Computed values

Within PBEsol + Kubo-Greenwood, Cu randomly substituted for Ni in nickel monoaluminide (NiAl) (space group Pm-3m) (mean over directions with stationary atoms, defect-to-lattice-site ratio 25.0:100, or 50% of the nickel positions) is found to have a ρ0 of 7.0 μΩ·cm and a residual resistivity per unit defect concentration of 0.28 μΩ cm per % of sites.
Within ωB97X-D3(BJ), the gas-phase oxidative addition of SiHCl₃ to PtCl₂(CO)₂ to form PtH(SiCl₃)Cl₂(CO)₂ is found to have a reaction entropy ΔSr (298 K, 1 bar) of -164.2 J/(mol K) and a change in zero-point energy on reaction of 2.8 kJ/mol.
Within HSE06 on r2SCAN geometries, an O atom (bonded to 2 Ga and 1 Zn; 2.82 Å from the defect) at an O vacancy holding one H (charge +1; as H on metal; the missing O was bonded to 1 In, 1 Ga and 1 Zn; nearest metals Ga at 1.8 Å, Zn at 2.3 Å, In at 2.6 Å, Ga at 3.2 Å and Zn at 3.3 Å) in amorphous In-Ga-Zn oxide (In:Ga:Zn = 1:2:1) (remark: such values missed their lab check; a learned potential made the glass; the sign means little, as η is near 1) is found to have a ¹⁷O quadrupolar coupling constant C_Q of -4.17 MHz.
Within ωB97M-V/SMD//B3LYP-D4, hydrolytic cleavage of the silicon–oxygen bond of the SiO₂ model compound Si(OH)₂F-OSiH₃ facilitated by aqueous H₃PO₄ (associative pathway, 3 additional explicit waters, etchant concentration 1 mol/L) (remark: this method missed its lab check) is found to have a ΔGRC relative to isolated reactants (T = 25 °C) of 16.4 kJ/mol.